DFT results

Sc2Ni3 (space group Immm)
functional: a learned potential, on a structure that the potential relaxed and DFT didn't
volume by a learned potential, on a structure that it relaxed and DFT didn't: 15.02 Å³ per atom
formation energy by a learned potential, on a structure that it relaxed and DFT didn't: -0.458 eV per atom
energy above rivals by a learned potential, on a structure that it relaxed and DFT didn't: 56 meV per atom

Be2Al3As3I4 (space group P-421m, no. 113), (001) surface
functional: HSE06, with the vacuum from r²SCAN+rVV10
ionisation energy by HSE06: 5.42 eV
electron affinity by HSE06: 3.09 eV

EuNi2Ge2 (space group I4/mmm, no. 139)
functional: r²SCAN
density: 8.16 g/cm³
energy above competing phases: -33 meV/atom
cohesive energy: 4.45 eV/atom
states at Fermi level: 0.84 per eV per atom

C15 LaRh2
functional: r²SCAN
density: 10.23 g/cm³
energy above competing phases: -93 meV/atom
cohesive energy: 5.66 eV/atom
states at Fermi level: 0.43 per eV per atom

LiNb2Se4 (space group Pnnm, no. 58)
functional: r²SCAN
net moment: 0.00 μB/atom

Si: the Si(001) surface with 2 Cl and 2 H added, structure e47256
functional: PBEsol
energy from the start: 0.35 eV

In2O3: In2O3 with 1 N and 2 H added, in charge state −1, structure fe9f9b
functional: r²SCAN
energy from the start: -1.92 eV

Ag2SiSe3 (space group P1, no. 1)
functional: r²SCAN+rVV10
volume: 22.6 Å³/atom

Rh2PbTe (space group P-6m2)
functional: r²SCAN
density: 11.13 g/cm³
energy above competing phases: 38 meV/atom
cohesive energy: 4.25 eV/atom
states at Fermi level: 0.56 per eV per atom

fcc Sr, (110) surface
functional: r²SCAN
surface energy: 0.44 J/m2

InP: the InP(110) surface with 1 Cl, 1 S and 2 H added, structure 1768a7
functional: PBEsol
energy from the start: 0.35 eV

LaPtP (space group I41md, no. 109)
functional: r²SCAN
volume: 21.2 Å³/atom

CsLaAu4 (space group P6/mmm, no. 191), (0001) surface
functional: r²SCAN
work function: 1.28 eV

chalcopyrite CdGeP2 (space group I-42d)
functional: r²SCAN+rVV10
net moment: 0.00 μB/atom

ZrGaSn (space group I4/mmm, no. 139)
functional: r²SCAN
energy of formation: -0.40 eV/atom

CuHg4Te5 (space group Imm2), no spin
functional: GGA-PBE
density: 7.34 g/cm³
cohesive energy: 1.76 eV/atom
states at Fermi level: 0.37 per eV per atom